Within HSE06 hybrid DFT, MgScSn$_{2}$ intermetallic (P4/mmm) is found to have a ΔH$_{f}$ of -0.39 eV per atom.

Within SCAN+rVV10, MgHg4Se5 (R3m) (remark: doubtful: it includes the strain energy of another functional's geometry) is found to have a ΔH$_{f}$ of -0.42 eV per atom.